- glassy InGaZnO4, In atom (neighbours O at 2.02, 2.10, 2.16, 2.17 and 2.22 Å; nearest metal Ga at 2.92 Å; 2.42 Å from the defect) at an O vacancy (charge +2; the missing O was bonded to 3 In and 1 Ga; nearest metals Ga at 2.1 Å, In at 2.3 Å, In at 2.4 Å, In at 2.5 Å and Zn at 3.1 Å): r²SCAN ΔSCF (remark: not checked against measurements; a learned potential made the glass; includes a lasting rearrangement of the glass; without the cell's charged background, about 0.2 eV higher per unit of positive charge) core-level In 3d binding-energy shift (relative to its element's mean in the defect-free film) 0.39 eV
- amorphous In-Ga-Zn oxide (In:Ga:Zn = 2:1:2), In atom (with a share of the trapped electrons; neighbours O at 2.11, 2.14, 2.18, 2.22 and 2.43 Å; nearest metal In at 2.79 Å; 3.56 Å from the defect) at an O vacancy holding one H (charge -1; as H on metal; the missing O was bonded to 1 In, 1 Ga and 1 Zn; nearest metals Ga at 1.9 Å, Zn at 1.9 Å, In at 2.2 Å, In at 3.5 Å and Ga at 3.5 Å): LAK ΔSCF on r²SCAN geometries (remark: not checked against measurements; a learned potential made the glass; it may ionize in a larger cell; metals trap two of the electrons, and in HSE06 such forms are almost never as stable as charge +1; without the cell's charged background, about 0.2 eV higher per unit of positive charge) core-level In 3d binding-energy shift (relative to its element's mean in the defect-free film) -0.61 eV
- glassy In2O3, In atom (with a share of the trapped electrons; neighbours O at 2.19, 2.21, 2.32, 2.36 and 2.38 Å; nearest metal In at 2.89 Å; 3.18 Å from the defect) at interstitial H (charge -1; as a hydroxyl; nearest metals In at 2.7 Å, In at 2.7 Å, In at 2.8 Å, In at 3.0 Å and In at 3.1 Å): LAK ΔSCF on r²SCAN geometries (remark: not checked against measurements; a learned potential made the glass; it may ionize in a larger cell; metals trap two of the electrons, and in HSE06 such forms are almost never as stable as charge +1; without the cell's charged background, about 0.2 eV higher per unit of positive charge) core-level In 3d binding-energy shift (relative to its element's mean in the defect-free film) -0.22 eV
- amorphous In-Ga-Zn oxide (In:Ga:Zn = 4:2:3), In atom (with a share of the trapped electrons; neighbours O at 2.09, 2.21, 2.23, 2.35 and 2.44 Å; nearest metal In at 2.84 Å; 2.16 Å from the defect) at an O vacancy (charge 0; the missing O was bonded to 2 In and 2 Zn; nearest metals In at 1.7 Å, In at 2.2 Å, Zn at 2.2 Å, Zn at 2.6 Å and In at 3.4 Å): r²SCAN ΔSCF (remark: not checked against measurements; a learned potential made the glass) core-level In 3d binding-energy shift (relative to its element's mean in the defect-free film) -0.18 eV
- amorphous InGaZnO_x (In/Ga/Zn molar ratio 5/1/3), nearest metal to an H on metal at an O vacancy holding one H (charge +1): r²SCAN ΔSCF (remark: not checked against measurements; a learned potential made the glass; without the cell's charged background, about 0.2 eV higher per unit of positive charge; some sites aren't minima in HSE06; some sites include a lasting rearrangement of the glass) core-level In 3d binding-energy shift (relative to its element's mean in the defect-free film, mean over 6 sites where that is In) 0.25 eV, core-level In 3d binding-energy shift (relative to its element's mean in the defect-free film, lowest of 6 sites where that is In) -0.05 eV, core-level In 3d binding-energy shift (relative to its element's mean in the defect-free film, highest of 6 sites where that is In) 0.80 eV, core-level In 3d binding-energy shift (relative to its element's mean in the defect-free film, mean over the 3 sites where it's bonded to 4 O and 1 H) 0.35 eV, core-level In 3d binding-energy shift (relative to its element's mean in the defect-free film, mean over the 3 sites where it's bonded to 5 O and 1 H) 0.14 eV
- amorphous In-Ga oxide (In:Ga = 1:1), In atom (neighbours O at 2.09, 2.10, 2.19 and 2.19 Å; H at 1.79 Å; nearest metal In at 3.25 Å; 1.79 Å from the defect) at an O vacancy holding one H (charge -1; as H on metal; the missing O was bonded to 3 In; nearest metals In at 1.7 Å, In at 1.9 Å, In at 2.4 Å, Ga at 3.4 Å and In at 3.4 Å): HSE06 ΔSCF on r²SCAN geometries (remark: not checked against measurements; a learned potential made the glass; metals trap two of the electrons, and in HSE06 such forms are almost never as stable as charge +1; without the cell's charged background, about 0.2 eV higher per unit of positive charge) core-level In 3d binding-energy shift (relative to its element's mean in the defect-free film) -0.80 eV
- amorphous InGaZnO_x (In/Ga/Zn molar ratio 1/4/1), In atom (with a share of the trapped electrons; neighbours O at 2.10, 2.14, 2.21 and 2.57 Å; nearest metal Ga at 2.67 Å; 1.56 Å from the defect) at an O vacancy holding one H (charge -1; as H on metal; the missing O was bonded to 1 In and 2 Ga; nearest metals Ga at 1.5 Å, In at 1.6 Å, Ga at 2.3 Å, Ga at 3.3 Å and Zn at 3.6 Å): HSE06 ΔSCF on r²SCAN geometries (remark: not checked against measurements; a learned potential made the glass; metals trap two of the electrons, and in HSE06 such forms are almost never as stable as charge +1; without the cell's charged background, about 0.2 eV higher per unit of positive charge) core-level In 3d binding-energy shift (relative to its element's mean in the defect-free film) -0.40 eV
- amorphous InGaZnO_x (In/Ga/Zn molar ratio 3/1/2), In atom (neighbours O at 2.03, 2.14, 2.15, 2.15 and 2.35 Å; nearest metal Zn at 3.01 Å; 2.36 Å from the defect) at an O vacancy (charge +2; the missing O was bonded to 3 In and 1 Zn; nearest metals In at 2.4 Å, In at 2.4 Å, In at 2.4 Å, Zn at 2.9 Å and In at 3.2 Å): LAK ΔSCF on r²SCAN geometries (remark: not checked against measurements; a learned potential made the glass; without the cell's charged background, about 0.2 eV higher per unit of positive charge) core-level In 3d binding-energy shift (relative to its element's mean in the defect-free film) 0.44 eV